HSE03+SOC predicts that tetragonal Zn₂Au₂Pt₃Pd [I4mm] (remark: doubtful: it includes the strain energy of another functional's geometry) has a ΔE_mix vs. P4/mmm Pd₂AuZn and P4/mmm Pt₂AuZn of 2.271 meV per atom.